DFT results

- reaction MoH2Cp2(g) + 7/2 N2H4(g) → MoN(s) + 2 C2H2(g) + 6 HCN(g) + 8 H2(g): rev-vdW-DF2 (remark: this method missed its lab check, putting depositions too far uphill) ZPE-uncorrected reaction energy (electronic energies only) 9.54 eV, reaction free energy ΔG(T = 200 °C, p_i = 1 bar for each gas) -0.47 eV, reaction free energy ΔG(T = 300 °C, p_i = 1 bar for each gas) -2.11 eV, reaction free energy ΔG(T = 400 °C, p_i = 1 bar for each gas) -3.77 eV
- reaction 1/2 [NiCl2]2(g) + 2/3 SiH3CH3(g) → Ni(s) + 2/3 SiCl3CH3(g) + H2(g): RPBE//rev-vdW-DF2 (remark: this method missed its lab check, putting depositions too far uphill) ZPE-uncorrected reaction energy (electronic energies only) -2.15 eV, reaction free energy ΔG(T = 200 °C, p_i = 1 bar for each gas) -2.19 eV, reaction free energy ΔG(T = 300 °C, p_i = 1 bar for each gas) -2.19 eV, reaction free energy ΔG(T = 400 °C, p_i = 1 bar for each gas) -2.20 eV
- reaction Cu(hfac)2(g) + 2 Al(CH3)3(g) → Cu(s) + 2 Al(hfac)(CH3)2(g) + 2 CH3(g), hfac: hexafluoroacetylacetonate: rev-vdW-DF2 (remark: this method missed its lab check, putting depositions too far uphill) ZPE-uncorrected reaction energy (electronic energies only) -1.33 eV, reaction free energy ΔG(T = 200 °C, p_i = 1 bar for each gas) -2.01 eV, reaction free energy ΔG(T = 300 °C, p_i = 1 bar for each gas) -2.12 eV, reaction free energy ΔG(T = 400 °C, p_i = 1 bar for each gas) -2.24 eV
- reaction TiI4(g) + 1/2 Si2Cl6(g) + 7/2 H2(g) → TiSi(s) + 3 HCl(g) + 4 HI(g): r2SCAN+rVV10//rev-vdW-DF2 (remark: this method missed its lab check, putting depositions too far uphill) ZPE-uncorrected reaction energy (electronic energies only) 5.40 eV, reaction free energy ΔG(T = 200 °C, p_i = 1 bar for each gas) 3.87 eV, reaction free energy ΔG(T = 300 °C, p_i = 1 bar for each gas) 3.58 eV, reaction free energy ΔG(T = 400 °C, p_i = 1 bar for each gas) 3.30 eV
- reaction Zr(N(CH3)2)3Cp(g) + 4 AlH3(N(CH3)3)(g) → ZrAl3(s) + AlCp(g) + 4 N(CH3)3(g) + 3 CH3NCH2(g) + 15/2 H2(g): rev-vdW-DF2 (remark: this method missed its lab check, putting depositions too far uphill) ZPE-uncorrected reaction energy (electronic energies only) 4.99 eV, reaction free energy ΔG(T = 200 °C, p_i = 1 bar for each gas) -2.24 eV, reaction free energy ΔG(T = 300 °C, p_i = 1 bar for each gas) -3.58 eV, reaction free energy ΔG(T = 400 °C, p_i = 1 bar for each gas) -4.93 eV
- reaction 48/5 Ti5Si3(s) + Ti(N(CH3)2)2Cl2(g) → 36/5 Ti5Si4(s) + TiCl2(s) + 6 TiH2(s) + 4 TiC(s) + 2 TiN(s): rev-vdW-DF2 (remark: this method missed its lab check, putting depositions too far uphill) ZPE-uncorrected reaction energy (electronic energies only) -14.68 eV, reaction free energy ΔG(T = 200 °C, p_i = 1 bar for each gas) -13.36 eV, reaction free energy ΔG(T = 300 °C, p_i = 1 bar for each gas) -12.89 eV, reaction free energy ΔG(T = 400 °C, p_i = 1 bar for each gas) -12.42 eV
- reaction Ru(CH2CHCHCH2)(PhEt)(g) + 4 CH3OH(g) → Ru(s) + 6 C2H4(g) + 4 HCHO(g), PhEt: ethylbenzene: RPBE//rev-vdW-DF2 (remark: this method missed its lab check, putting depositions too far uphill) ZPE-uncorrected reaction energy (electronic energies only) 4.26 eV, reaction free energy ΔG(T = 200 °C, p_i = 1 bar for each gas) -0.35 eV, reaction free energy ΔG(T = 300 °C, p_i = 1 bar for each gas) -1.16 eV, reaction free energy ΔG(T = 400 °C, p_i = 1 bar for each gas) -1.97 eV
- reaction 1/3 Al(CH3)3(g) + CoCl2(g) → Co(s) + 1/3 AlCl3(g) + CH3Cl(g): rev-vdW-DF2 (remark: this method missed its lab check, putting depositions too far uphill) ZPE-uncorrected reaction energy (electronic energies only) -2.32 eV, reaction free energy ΔG(T = 200 °C, p_i = 1 bar for each gas) -2.02 eV, reaction free energy ΔG(T = 300 °C, p_i = 1 bar for each gas) -1.96 eV, reaction free energy ΔG(T = 400 °C, p_i = 1 bar for each gas) -1.90 eV
- the reaction WH2Cp2(g) + 10 H2O2(g) → W(s) + 10 CO2(g) + 16 H2(g): RPBE//rev-vdW-DF2 (remark: this method missed its lab check, putting depositions too far uphill) ZPE-uncorrected reaction energy (electronic energies only) -28.23 eV, reaction free energy ΔG(T = 200 °C, p_i = 1 bar for each gas) -39.47 eV, reaction free energy ΔG(T = 300 °C, p_i = 1 bar for each gas) -41.22 eV, reaction free energy ΔG(T = 400 °C, p_i = 1 bar for each gas) -42.99 eV
- reaction Mo(N(CH3)2)4(g) + 4 N2H4(g) → Mo(s) + 8 HCN(g) + 16 H2(g) + 2 N2(g): rev-vdW-DF2 (remark: this method missed its lab check, putting depositions too far uphill) ZPE-uncorrected reaction energy (electronic energies only) 12.27 eV, reaction free energy ΔG(T = 200 °C, p_i = 1 bar for each gas) -5.23 eV, reaction free energy ΔG(T = 300 °C, p_i = 1 bar for each gas) -8.04 eV, reaction free energy ΔG(T = 400 °C, p_i = 1 bar for each gas) -10.89 eV
- reaction of gaseous TiF4 with 16/3 equivalents of gaseous SiH4 to give solid TiSi2, 1/3 SiHF3(g), 3 SiH3F(g) and 6 H2(g): RPBE//rev-vdW-DF2 (remark: this method missed its lab check, putting depositions too far uphill) ZPE-uncorrected reaction energy (electronic energies only) 0.01 eV, reaction free energy ΔG(T = 200 °C, p_i = 1 bar for each gas) -1.57 eV, reaction free energy ΔG(T = 300 °C, p_i = 1 bar for each gas) -1.87 eV, reaction free energy ΔG(T = 400 °C, p_i = 1 bar for each gas) -2.19 eV